We ran HSE06 hybrid DFT on LaYCu2O2Te2 [P4mm] and found that its calculated width of the largest electronic gap close to E$_{F}$ is 1.998 eV and its calculated E$_{LUMO}$ − E$_{HOMO}$ is 1.998 eV.
We ran HSE06+D3 on AuAlS$_{2}$ [Ibam] and found that its volume is 22 Å³/atom.
When YWN$_{3}$ [C2/m] is calculated with vdW-DF-cx (remark: doubtful), the harmonic average of the effective mass of holes over crystal directions is 0.897 m_0.
When a (001) slab of TiTaO$_{4}$ [P2/c] (slab thickness = 5.0 Å) is calculated with v2-sregTM, the vacuum work function is 4.1 eV.
We ran r2SCAN meta-GGA on a neutral Na vacancy in Na3Ca3AlSb4 [P63mc] (44-atom cell, from the pure elements) (remark: doubtful) and found that its defect formation energy is 1.6 eV.
We ran DFT (PBEsol) on a (010) slab of Co$_{5}$CuAl$_{6}$ [Cmmm] (slab thickness = 6.1 Å) and found that its average distance from each atom to its closest neighbor is 2.414 angstrom, its slab thickness d between the centres of the outermost atoms is 4.339 angstrom and its shortest interatomic contact is 2.355 angstrom.
Experiment gives GaP0.6As0.4 (alloy, F-43m) a smallest direct gap of 2.16 eV (polycrystal, 1e+17 carriers per cm³, 300 K, electroreflectance). When ordered GaP$_{0.6}$As$_{0.4}$ [Cm] is calculated with r2SCAN meta-GGA, the calculated min. direct gap is 1.736 eV.
We ran DFT (PBEsol) on a (010) slab of HfPd$_{6}$Zn$_{5}$ [Cmmm] (slab thickness = 12.0 Å) and found that its calculated E$_{g}$ is 0.0 eV.